Within RPBE, ordered K<sub>0.5</sub>Li<sub>0.5</sub>LuO<sub>2</sub> [#160] (compare: mixture) is found to have a DFT-RPBE band gap energy E<sub>g</sub> of 3.17 eV.